Calculated properties

[r2SCAN] NbN (No. 225), pulled along [111] under a steady isostatic pressure of 8 GPa, otherwise free to deform, stress and strain zeroed after pressurization (remark: in r2SCAN the structure is unstable, or nearly so, even before it's strained): volumetric strain at a tensile strain of 11.2% = 2.0 %, volumetric strain at a tensile strain of 12.5% = 2.2 %, volumetric strain at a tensile strain of 15% = 2.8 %, volumetric strain at a tensile strain of 17.5% = 3.5 %, volumetric strain at a tensile strain of 20% = 4.5 %, volumetric strain at a tensile strain of 22.5% = 5.7 %